Calculated properties

compound; symmetry; case; functional; remark; electron effective mass m* [mₑ]
Sr4ZnCdGe4O2S12; P-4; -; HSE06; -; 0.28
AgGaSe2O8; C2/m; +3.6% uniaxial strain along [001], other dimensions held; HSE06; -; 0.43
ZnTiO3; Pnma; -; GGA-PBEsol; doubtful; 0.90
C6H2B2Cl2Se4; P-1; -3% biaxial strain in the (001) plane; rVV10; -; 1.03
2H-WTe2; P63/mmc; at 1 GPa; r²SCAN+rVV10; -; 0.42
C4H6I2N2Zn; Cmcm; at 4 GPa; rVV10; -; 1.33
Ga2Sc4N3P3; P3m1; -; HSEsol; -; 0.33
MgPb2Zn3Te6; P3m1; -; r²SCAN+D3(BJ); -; 0.49